Computed values

- Sn₂SeS (space group I4₁/amd): hybrid DFT (HSE06) energy of formation -0.4 eV/atom
- CaAuF₅ (space group P1̄): DFT (r2SCAN) energy of formation -2.5 eV/atom
- TaW3 (space group P4/nmm): SevenNet-0 (machine-learned potential) energy of formation -0.2 eV/atom
- K₂ZnPbO₄ (space group P2/m): DFT (PBEsol) energy of formation -1.3 eV/atom
- ScNiAl2 (space group Cmcm): BEEF-vdW energy of formation -0.6 eV/atom
- NbSi₄C₅ (space group P3m1): DFT (PBEsol) energy of formation -0.1 eV/atom
- Zr₃TiO (space group Pm3̄m): SCAN+rVV10 energy of formation -1.2 eV/atom
- CaZn₃Bi₂N₆ (space group P1): PET-OMAD-S (machine-learned potential) energy of formation 0.2 eV/atom
- LuZr3N4 (space group Cmmm): rMS-RPBEl (remark: doubtful: it includes the strain energy of another functional's geometry) energy of formation -1.6 eV/atom
- ScAlSi (space group P6̄2m): hybrid DFT (HSE06) (remark: doubtful: it includes the strain energy of another functional's geometry) energy of formation -0.6 eV/atom
- OsGaIn (space group I4mm): PET-OMat-S (machine-learned potential) energy of formation 0.2 eV/atom
- Hg₃Te₂I₂ (space group I2₁3): DFT (PBEsol) energy of formation -0.3 eV/atom